First-principles data

r2SCAN+U predicts that monoclinic Ca2V(HPO4)2(PO4)·H2O (#15) has a magnetization M of 0.09 μB/atom.
r2SCAN+U predicts that cubic Cu3Ni4NbO12 (#204) has a local magnetic moment on Cu of 0.54 μ_B, a local magnetic moment on Ni of 1.08 μ_B and a local magnetic moment on Nb of 0.04 μ_B.